Calculated properties

According to PW6B95-D3(BJ)//ωB97X-D3(BJ), the reactant adduct in the vapor-phase protolysis step Nb(CH3)3Cl2 + N2H4 → Nb(NH2NH)(CH3)2Cl2 + CH4 (singlet state) (remark: not checked against measurements) has an enthalpy at 298 K relative to the separated reactants of -59.7 kJ/mol.
According to HSE06, a C atom (bonded to 1 C at 1.57 Å and 3 Si at 1.91 to 1.96 Å; 1.7 Å from the defect's centre; 5.2 Å into the 4H-SiC from the interface) at a Si vacancy (charge +1; spin moment 1 μB; 5.3 Å into the 4H-SiC from the interface) in a stack of SiO2/4H-SiC(11-20) interface (remark: one small model of the interface; atoms move off their sites) has an intrinsic-atomic-orbital (IAO) charge of C (ground state) of -0.75 e.
According to r2SCAN on HSE06 geometries, chromium on the silicon site (CrSi) in zinc-blende carborundum (3C polytype, charge 0, spin 1, about Td symmetry, nucleus: C with 4 Si at 1.89 Å, 3.62 Å from the atom with the most spin, mean of 12 alike) (remark: in a test radical the isotropic part was over 25% off the all-electron value) has an isotropic ¹³C hyperfine coupling a of 0.13 MHz and an axial ¹³C hyperfine coupling b (A∥ = a + 2b) of 0.46 MHz.
At the r2SCAN with HSE06 band edges level, aluminum on the lanthanum site (AlLa) in A-lanthanum(III) oxide (remark: the carriers may be the host's own; a charge may not be stable; a further charge may be stable) shows a highest stable charge of 2 e.
According to transition-state theory with Eckart tunneling on r2SCAN-D4//ωB97X-D3(BJ), the gas-phase protolysis Nb(CH3O)2Cl3 + CH3OH → Nb(CH3O)3Cl2 + HCl (remark: the same calculation in ωB97M-V missed its lab check on rates) has a log10 of the rate constant in cm³ molecule⁻¹ s⁻¹ (100 °C, high-pressure limit) of -13.4, a log10 of the rate constant in cm³ molecule⁻¹ s⁻¹ (200 °C, high-pressure limit) of -13.6, a log10 of the rate constant in cm³ molecule⁻¹ s⁻¹ (300 °C, high-pressure limit) of -13.8 and a log10 of the rate constant in cm³ molecule⁻¹ s⁻¹ (400 °C, high-pressure limit) of -13.8.
According to r2SCAN+rVV10, rutile-structured TiO2 with Ti-site co-substitution of 1 Dy and 1 Ta per 16-f.u. supercell (lowest-energy configuration found, relaxed to zero stress, space group Cm) (remark: not checked against measurements; the rutile cell can't hold a distortion that may lower it; 4f levels left out) has a share of O in the valence band edge of 0.97, a share of Ti in the conduction band edge of 0.88, a share of O in the conduction band edge of 0.06 and a share of Ta in the conduction band edge of 0.06.
According to r2SCAN, an argon interstitial defect (Ar_{i}) in orthorhombic zirconium disilicide (Cmcm) (Ar occupying the site of a dislodged Si atom, at 1 bar Ar partial pressure, if no compound precipitates) (remark: not checked against measurements) has a log10 of the solubility in Ar atoms per host atom (100 °C) of -117.4, a log10 of the solubility in Ar atoms per host atom (400 °C) of -68.0 and a log10 of the solubility in Ar atoms per host atom (800 °C) of -45.1.
According to DD-PBE0 on HSE06 geometries, a defect pair of sulfur on the oxygen site and zirconium on the hafnium site (SO–ZrHf) in monoclinic hafnium dioxide (P21/c) (charge -1, spin 1/2, on the O site with 3 Hf at a mean 2.08 Å, about C1 symmetry, nucleus: Hf with 6 O at 2.04 to 2.34 Å and 1 S at 2.37 Å, 4.47 Å from the atom with the most spin) has a net spin on the atom (in its Voronoi cell) of 0.004 electrons.
At the r2SCAN+rVV10 level, Pca2₁ HfO2 with 6.25% Li on cation sites, compensated by vacancies on 4.69% of O sites (no applied stress, one SQS realization with cell contents Hf30Li2O61) shows a mean Born effective charge of Li of 1.16 e, a mean Born effective charge of Hf of 5.12 e and a mean Born effective charge of O of -2.55 e.
According to r2SCAN on r2SCAN+rVV10 geometries, a surface O atom (bonded to Al, and to Si of the adsorbate; level with the adsorbate-free surface's top heavy atom) beside reacted SiH2Cl2 (split into ClH2Si (on O) and Cl (with no bond to the surface)) on AlN(0001) with 0.75 ML OH and 0.25 ML H2O together capping every top Al atom (θ = 1.00 nm⁻²) (remark: the slab has an unscreened polarization field; the surface is metastable, as it has a lower form; other products may be lower) has a Bader charge of O (ground state) of -1.63 e and a Bader charge of O (with the core hole, counting its charge) of -0.92 e.
According to binary-encounter-Bethe (BEB) theory on G0W0 levels//ωB97X-D3(BJ), gaseous MoO2Cl2(SMe2) (name: dichloro(dimethyl sulfide)dioxomolybdenum) (remark: not checked against measurements) has an electron-impact ionization rate coefficient (Maxwellian electrons, kT = 2 eV) of 4.4e-16 m³/s, an electron-impact ionization rate coefficient (Maxwellian electrons, kT = 3 eV) of 4.2e-15 m³/s, an electron-impact ionization rate coefficient (Maxwellian electrons, kT = 5 eV) of 3e-14 m³/s and an electron-impact ionization rate coefficient (Maxwellian electrons, kT = 10 eV) of 1.6e-13 m³/s.
According to HSE06, a defect pair of boron on the gallium site and lithium on the gallium site (BGa–LiGa) in gallium(III) nitride (net spin moment: 1 μB for charge +1, 0 μB for charge 0, metastable defect configuration for charge 0) (remark: the same atoms are lower as another defect; from an extrapolated curve; such barriers missed their lab check, and real ones can be far lower) has a classical capture barrier from the configuration-coordinate curves (hole capture at charge 0) of 0.03 eV.
According to rev-vdW-DF2, the TMIn precursor adsorbed on a bare (110)-oriented IrO2 substrate (coverage 0.83 per nm², reacted: split into InCH3 (on Ir and O), CH3 (on O) and CH3 (on Ir), 2 In-C bonds opened) (remark: distant slab atoms move, so it may depend on the cell's size; the thin slab distorts) has a shortest bond from adsorbate In to surface Ir of 2.62 Å.
According to TASK, Al2O3/Ge(001) interface with a nearby oxygen vacancy (d = 6.0 Å into a-Al2O3 from interface #1, Ge(001) (upper face)/Al2O3, site CN = 3 (to Al)) (remark: one site in one model; includes a wider rearrangement of the stack; not converged with the cell's size; a lower structure may be missing; the same calculation in HSE06 missed its lab check) has an effective correlation energy U (charge +1) of -2.37 eV.
At the optB88-vdW//rev-vdW-DF2 level, H2 adsorbed on Ni/Si-terminated NiSi(111) precovered with 6.9 Cl per nm² (1.16 nm² cell) (remark: the same calculation in rev-vdW-DF2 missed its lab check on clean surfaces) shows an adsorption energy (negative if bound) of -0.10 eV and a change in adsorption energy from the clean surface (positive if weaker) of -0.02 eV.
According to r2SCAN molecular dynamics, one impact of a neutral 50 eV Ar atom on α-quartz SiO2(0001) with 9.7 geminal silanols per nm² and an OH-for-Cl exchange density of 6.3 nm⁻² (normal impact, aimed 0.1 Å from the top Si atom, perpendicular distances of the path 1.97 Å to Cl 2.7 Å above the top and 1.32 Å to H 1.7 Å above the top, slab temperature 0 K, depth zero at the host's highest atom, positive into the slab, negative above) (remark: the total energy wasn't well conserved; one trajectory, not a mean) has a kinetic energy of the slab (at 493.9 fs) of 8.48 eV and a kinetic energy of the slab (at 534.7 fs) of 7.65 eV.
According to r2SCAN, P on Si's site near the interface of HfSiO4 on Si(001) (3.2 Å into the Si from interface 1, the upper (001) face of Si against HfSiO4) (remark: one site in one model; shallow levels aren't counted) has a stable charge across the gap of Si of 1 e.
At the optB88-vdW//rev-vdW-DF2 level, the reaction MoO2Br2(g) + 5 SiH2I2(g) → MoSi2(s) + SiBr2(g) + 2 SiO(g) + 5/2 H2(g) + 5 HI(g) + 5 I(g) (remark: this method missed its lab check, putting depositions too far uphill) shows an electronic reaction energy of 14.00 eV, a reaction free energy with each gas at 1 bar (200 °C) of 8.49 eV, a reaction free energy with each gas at 1 bar (300 °C) of 7.41 eV and a reaction free energy with each gas at 1 bar (400 °C) of 6.34 eV.
According to LC-ωPBE-D3(BJ)/SMD//B3LYP-D4, the aqueous oxidation of the Ge-Si bond of Ge(SiH3)3-SiH3 (a cluster model of SiGe) by H2O2 with F⁻ (3 further explicit waters, etchant at 1 mol/L, its parts already together, a second alternative to the lowest path found, multistep oxidation) (remark: this method missed its lab check; ωB97M-V's barriers for Ge and SiGe are far above those from measured etch rates) has a Gibbs energy barrier at 25 °C (largest rise from the reactants or any minimum reached first) of 113.7 kJ/mol.
At the PBE0-D3(BJ)/SMD//B3LYP-D4 with 12 explicit outer waters level, the formation of [Au(C10H13N2O8)(OH)]⁻ and 3 H2O from aqueous [Au(H2O)4]³⁺ and C10H12N2O8⁴⁻ (ligand, in any protonation state: ethylenediaminetetraacetate) (remark: the same calculation in ωB97M-V/SMD missed its lab check; the method's mean absolute error on like measurements is 3.3 log units) shows a log10 of the binding constant at 25 °C of 41.6.
According to r2SCAN ΔSCF on r2SCAN+rVV10 geometries, a C atom (bonded to 3 H and N; one of 6 alike) of intact adsorbed HfCp(NMe2)3 on bare TiN(100) (coverage 0.86 per nm²) (remark: not checked against measurements) has an initial-state part of the C 1s shift (relative to C bonded to 3 H and N in gaseous HfCp(NMe2)3, after adding the adsorbate-free surface's work function) of 0.56 eV.
According to PBE0-D3(BJ) on r2SCAN+rVV10 geometries, the reaction W-O + NH3 → W-NH2 + H-O of one molecule with one W-O bond in amorphous WO3 (at one 1.7 Å bond picked as typical, with the attacked W bonded to 5 O, and the leaving O to 1 W) (remark: a learned potential made the glass; its cells are open ones, with large voids) has a calculated gap of the cell at Γ (before the molecule comes) of 4.42 eV and a calculated gap of the cell at Γ (with the molecule beside it, before it reacts) of 4.55 eV.
At the r2SCAN level, Mn at the (11-24)[1-100] symmetric tilt grain boundary in hcp Ru (substituting for Ru 2.6 Å from the boundary plane, one solute atom per 0.65 nm²) (remark: this method missed its lab check) shows a segregation energy from a substitutional site in bulk Ru (negative if bound) of 0.00 eV.
According to LDA, rock salt Al0.75Sc0.25N with Zn on 8.33% of the cation sites and Hf on 8.33% of the cation sites (stress-free, one quasi-random Al28Sc12Hf4Zn4N48 cell) (remark: the same calculation in HSE06 missed its lab check) has a calculated band gap (counting any defect levels) of 0.5 eV.
According to RPBE, an O vacancy near the GeO2/Ge(001) interface (model 2) (1.5 Å into the Ge from interface 1, total charge 0, reaction: Ge-Ge + H2O → Ge-OH + H-Ge) (remark: one path at one site in one model; not checked against measurements) has a forward barrier of 2.20 eV.
According to HISS, hydrogen interstitial defect in a-In-Ti-O, In/Ti = 5/1 (average over samples, Fermi energy at the conduction band bottom, with respect to ½H2) (remark: a learned potential made the glass; the activation energy is too high, to judge by measurements on In-Ga-Zn oxides) has a lowest formation energy plus long-range migration barrier (charge +1) of 0.60 eV.
At the rev-vdW-DF2 level, the elementary step (CH3)3CNH2(ad) → (CH3)3CNH(ad) + H(ad) on acac-modified Mo(110) (ligand density 2.3 nm⁻²) (1.75 nm² cell, acac: acetylacetonate) (remark: this method missed its lab check on clean surfaces' barriers; the layer has a lower arrangement that the search missed; the barrier may be too high, as the path starts above the reactants' lowest state) shows an activation barrier from the adsorbed reactant of 1.06 eV.
According to rev-vdW-DF2, an ordered monolayer of the sulfonic acid C10H5F17O3S (R-SO3H → RSO3* + ½ H2, R = 1H,1H,2H,2H-perfluorodecyl) on (111) face of bare aluminum (2.42 molecules/nm², 1 per cell) (remark: not checked against measurements) has a work function of the uncoated surface of 4.26 eV.
At the HSE06 level, gold on the magnesium site (AuMg) in rutile magnesium difluoride (P42/mnm) shows a distance from the Au atom to its nearest neighbour, F (charge +2) of 1.92 Å, a displacement of the Au atom from the lattice site (charge +2) of 0.00 Å, a distance from the Au atom to its nearest neighbour, F (charge +1) of 2.07 Å, a displacement of the Au atom from the lattice site (charge +1) of 0.01 Å, a distance from the Au atom to its nearest neighbour, F (charge 0) of 2.08 Å and a displacement of the Au atom from the lattice site (charge 0) of 0.00 Å.
According to ωB97M-V with measured sublimation enthalpies and rev-vdW-DF2's formation energy of the solid, the reaction TiBr4(g) + 8 SiH2I2(g) → TiSi2(s) + 4 SiI4(g) + 2 SiBr2(g) + 8 H2(g) (remark: this method missed its lab check) has a reaction enthalpy at 298 K of 1.68 eV.
At the r2SCAN+rVV10 level, an O atom (in C9H21O3Ti; bonded to C and Ti) of the adsorbed product of the step Ti(OiPr)4 → Ti(OiPr)3* + OiPr* on clean anatase-TiO2(101) slab (θ = 0.86 nm⁻²) (remark: the product may have lower forms) shows a bond length O-C of 1.41 Å, a bond length O-Ti of 1.77 Å and a height above the adsorbate-free surface's top heavy atom of 2.9 Å.
According to transition-state theory on rev-vdW-DF2//r2SCAN+rVV10, the reaction GeCl3* + H* → GeCl2* + HCl(g) (elimination from an adsorbed fragment; the group's Cl leaves with the other site's H) at neighbouring atoms of two dimers in one row (Ge-GeCl3 and Ge-H) on otherwise hydrogen-terminated Si(001)-2×1 surface (simulation box cross-sectional area: 2.36 nm2) (remark: not checked against measurements; its electronic state is in doubt; the products lie above the transition state) has a log10 of the rate constant of crossing the barrier in s⁻¹ (400 °C) of 1.1, a log10 of the rate constant of crossing the barrier in s⁻¹ (600 °C) of 4.1, a log10 of the rate constant of crossing the barrier in s⁻¹ (800 °C) of 6.0 and a log10 of the rate constant of crossing the barrier in s⁻¹ (1000 °C) of 7.4.